Computed values

formula; space group; method; energy of mixing ΔE_mix (reference states: Pb5SeTe4 and Sn5SeTe4, both in space group C2/m) [meV atom⁻¹]
monoclinic Pb2Sn3SeTe4; C2/m; GAM; 2.618